Simulation summary

Cs2CoSe2 in Ibam by GGA-PBE (remark: not the ground state; doubtful: it includes the strain energy of another functional's geometry) => formation energy per atom -0.83 eV atom⁻¹
MgZn7O8 in P3m1, #156, biaxially strained by -3% in the (0001) plane by PET-OMAD-S (machine-learned potential) => total energy per atom referenced to zero strain 14.39 meV atom⁻¹, mean in-plane normal stress in the tension-positive convention -6.576 GPa